| Crystal | System | Method | Remark | E<sub>slab</sub>+ads − E<sub>slab</sub> − E<sub>ads</sub>,free [eV] |
|---|---|---|---|---|
| SiH<sub>2</sub>I<sub>2</sub> on Ge(100)-(2×1) with each dimer atom capped by a single H | adsorbed without dissociation, 0.78/nm² | HSE06-D3//r2SCAN+rVV10 | not checked against measurements | -0.69 |